First-principles data

## cubic silicon in Fd3̄m, N_i at the interstitial-type Frank partial, Burgers vector 1/3⟨111⟩, line along ⟨110⟩, fault plane (111), core structure: 5/7 ring, with every atom fourfold, one defect per 15.4 Å of line
r2SCAN meta-GGA results
remark: this method missed its lab check
defect–dislocation binding energy at EF = EV + 0.16 eV, positive for attraction: 2.34 eV
defect–dislocation binding energy at EF = EV + 0.42 eV, positive for attraction: 2.34 eV

## AlN in P63mc, Si on Al's site at the threading screw (c-type) dislocation, Burgers vector [0001], line along [0001], lowest core structure found, one defect per 10.0 Å of line
HSE06 on r2SCAN geometries results
remark: the same calculation in r2SCAN missed its lab check in Si
binding energy to the dislocation in charge state +1 (positive = attractive): 0.72 eV

## cubic iridium in Fm3̄m, 1/2⟨110⟩ edge dislocation with an Cl interstitial, b = 1/2⟨110⟩, line direction ⟨112⟩, slip plane (111), defect spacing of 9.4 Å along the line
r2SCAN on PBEsol geometries results
remark: this method missed its lab check in other metals
defect–dislocation interaction energy, with attraction counted as positive: 6.79 eV

## hexagonal ruthenium in P6₃/mmc, Ni at an Ru lattice site, (0001)⟨11-20⟩ edge dislocation,, slip vector 1/3⟨11-20⟩, slip plane (0001), line sense along ⟨1-100⟩, linear defect density 1 per 9.3 Å
DFT (PBEsol) results
remark: the same calculation in r2SCAN missed its lab check in other metals
defect–dislocation interaction energy, with attraction counted as positive: 0.86 eV

## cubic tungsten in Im3̄m, Zr_W at the 1/2⟨111⟩ edge dislocation, b = 1/2⟨111⟩, line direction ⟨112⟩, slip plane (110), defect spacing of 7.7 Å along the line
DFT (PBEsol) results
remark: the same calculation in r2SCAN missed its lab check
defect–dislocation interaction energy, with attraction counted as positive: 1.17 eV

## cubic molybdenum in Im3̄m, Mo-site S impurity at the mixed dislocation (b = 1/2⟨111⟩, character angle 71°), b = 1/2⟨111⟩, line direction ⟨111⟩, slip plane (110), defect spacing of 8.1 Å along the line
r2SCAN on PBEsol geometries results
remark: this method missed its lab check in other metals
defect–dislocation interaction energy, with attraction counted as positive: 2.05 eV

## cubic copper in Fm3̄m, substitutional Ir on the Cu site at the 1/2⟨110⟩ 60° dislocation, b = 1/2⟨110⟩, line direction ⟨110⟩, slip plane (111), defect spacing of 7.6 Å along the line
DFT (PBEsol) results
remark: the same calculation in r2SCAN missed its lab check
defect–dislocation interaction energy, with attraction counted as positive: 0.08 eV

## cubic gallium arsenide in F4̄3m, Si_Ga substitutional defect at a 90° Shockley partial with Ga core, Burgers vector 1/6⟨112⟩, line along ⟨110⟩, glide plane (111), core structure: glide set, with the double-period reconstruction, one defect per 16.0 Å of line
r2SCAN meta-GGA results
remark: this method missed its lab check in Si; includes the potential of a charged line, which depends on the cell
binding energy to the dislocation in charge state +1 (positive = attractive): 0.69 eV

## cubic germanium in Fd3̄m, Ge on an interstitial site at the Shockley partial with a 30° angle between Burgers vector and dislocation line, Burgers vector 1/6⟨112⟩, line along ⟨110⟩, glide plane (111), core structure: glide set, with its core atoms paired along the line, one defect per 16.1 Å of line
r2SCAN meta-GGA results
remark: this method missed its lab check in Si
defect–dislocation binding energy at EF = EV + 0.09 eV, positive for attraction: 1.54 eV
defect–dislocation binding energy at EF = EV + 0.23 eV, positive for attraction: 1.69 eV

## cubic rhodium in Fm3̄m, Pd_Rh at the 1/2⟨110⟩ edge dislocation, b = 1/2⟨110⟩, line direction ⟨112⟩, slip plane (111), defect spacing of 9.3 Å along the line
DFT (PBEsol) results
remark: the same calculation in r2SCAN missed its lab check in other metals
defect–dislocation interaction energy, with attraction counted as positive: 0.23 eV

## SiC in P63mc, interstitial H at the threading edge (a-type) dislocation, 4H polytype, Burgers vector 1/3⟨11-20⟩, line along [0001], glide plane (1-100), lowest core structure found, one defect per 10.1 Å of line
HSE06 on r2SCAN geometries results
remark: the same calculation in r2SCAN missed its lab check in Si; may not be converged with the cell's size; a better reconstructed core would probably bind less
binding energy to the dislocation (positive = attractive) for a mid-gap Fermi level, charge state -1 at the core and +1 in the bulk: 3.67 eV
binding energy to the dislocation in charge state +1 (positive = attractive): 3.29 eV
binding energy to the dislocation in charge state -1 (positive = attractive): 4.08 eV

## hexagonal gallium nitride in P6₃mc, N vacancy at the threading screw dislocation (TSD) with b = c, screw dislocation, b = [0001], line parallel to b, lowest-energy core configuration found, 1 defect per 10.4 Å of dislocation length
r2SCAN meta-GGA results
remark: this method missed its lab check in Si
defect–dislocation binding energy at EF = EV + 1.02 eV, positive for attraction: 3.02 eV
defect–dislocation binding energy at EF = EV + 2.25 eV, positive for attraction: 4.29 eV

## cubic indium phosphide in F4̄3m, Ge_P substitutional defect at a 30° Shockley partial with P core, Burgers vector 1/6⟨112⟩, line along ⟨110⟩, glide plane (111), core structure: glide set, with its core atoms paired along the line, one defect per 16.7 Å of line
HSE06 on r2SCAN geometries results
remark: the same calculation in r2SCAN missed its lab check in Si; includes the potential of a charged line, which depends on the cell
defect–dislocation binding energy at EF = EV + 0.55 eV, positive for attraction: 0.65 eV
defect–dislocation binding energy at EF = EV + 1.29 eV, positive for attraction: 0.65 eV

## Ni in Fm-3m, Cr on Ni's site at the 1/2⟨110⟩ edge dislocation, Burgers vector 1/2⟨110⟩, line along ⟨112⟩, glide plane (111), one defect per 8.7 Å of line
RPBE results
remark: the same calculation in r2SCAN missed its lab check; the guest's moment changes sign between sites or methods
defect–dislocation interaction energy, with attraction counted as positive: 0.12 eV

## cubic aluminum in Fm3̄m, Zn_Al at the 1/2⟨110⟩ edge dislocation, b = 1/2⟨110⟩, line direction ⟨112⟩, slip plane (111), defect spacing of 9.8 Å along the line
RPBE on PBEsol geometries results
remark: the same calculation in r2SCAN missed its lab check
defect–dislocation interaction energy, with attraction counted as positive: 0.06 eV